r²SCAN run on Cr₃TiN₄ (Pm-3m) finished: bulk modulus K = 273 GPa
r2SCAN+rVV10 run on LiSnCl₃ (R3c) finished: bulk modulus K = 16 GPa
r²SCAN run on BaSn(BO₃)₂ (R-3) finished: bulk modulus K = 108 GPa
r²SCAN run on PaFeC2 (Amm2) finished: bulk modulus K = 207 GPa